Simulation summary

TiAl2 (Cmmm) (+4.5% [100]/[001] shear strain) was studied in mBEEF, where its calculated VBM–CBM gap equals 0.00 eV.
ordered In0.5Al0.5P0.25Sb0.25As0.5 (Pm) was studied in hybrid DFT (HSE06), where its calculated VBM–CBM gap equals 1.29 eV.
Within HLE17, Mg3S2Se (Immm) is found to have a calculated VBM–CBM gap of 3.00 eV.
Within hybrid DFT (HSE06), Nb2MoZn (P4/mmm) (-0.75% uniaxial strain along [110]) is found to have a calculated VBM–CBM gap of 0.00 eV.